First-principles data

With harmonic transition-state theory on rev-vdW-DF2, we obtain for the surface reaction CH3CH* → CH3* + CH* on η2 CuAl(001) (Al/Cu termination, b < c < a setting) (remark: this method missed its lab check on barriers) a log10 of the forward rate constant in s⁻¹ at 200 °C of -8.3, a log10 of the forward rate constant in s⁻¹ at 300 °C of -4.5, a log10 of the forward rate constant in s⁻¹ at 400 °C of -1.9 and a log₁₀(k_−1/s⁻¹), reverse step, per site with θ = 1 for each reacting adsorbate, T = 300 °C of -6.1.